Na2Zn2BiAs (space group P-4m2); MS1; V/N 23.6 Å^3/atom
Ag3POS3 (space group Cm); HSE06; V/N 20.9 Å^3/atom
InAl3As3P (space group Amm2); HSE06; V/N 23.5 Å^3/atom
NaSrRhF6 (space group P312), +2.4% (0001) biaxial strain; HSE06; V/N 15.5 Å^3/atom
CrPd12Sn3 (space group P4/mmm); PBEsol; V/N 15.3 Å^3/atom
Sr2RuCuZn6 (space group C2/m), +1% biaxial strain in the (001) plane; HSE06; V/N 21.5 Å^3/atom
Sn8S3Se4Te (space group P4/mmm); LDA; V/N 25.8 Å^3/atom
Sr2ScNbO6 (space group C2/m); PBEsol; V/N 13.0 Å^3/atom
SiH4 (space group I-43m), -2.4% (111) biaxial strain; HSE06+D3 (remark: doubtful: two programs disagree under rVV10); V/N 13.5 Å^3/atom
SrBi2TiO6 (space group R3); SCAN; V/N 14.8 Å^3/atom
La2Mo2C3 (space group C2/m); r2SCAN; V/N 16.5 Å^3/atom
Co7Sn3 (space group C2/m); PBEsol; V/N 12.9 Å^3/atom